Calculated properties

Q: What does SevenNet-l3i5+D3(BJ) (machine-learned potential) give for MgRb2Cl2I2(100) (I4/mmm) (film thickness 7.6 Å)?
A: The surface formation energy is 0.28 J m-2.

Task: estimate the r2SCAN meta-GGA result for ZnRbP(11-20) (P63/mmc) (film thickness 10.1 Å).
Answer: IP 3.65 eV